Calculated properties

* CH₂NH(ads) → CH₂N(ads) + H(ads) on CoSi₂(110) with mixed Co/Si termination: optB88-vdW//rev-vdW-DF2 (remark: not checked against measurements) ΔrE for separately adsorbed species 0.41 eV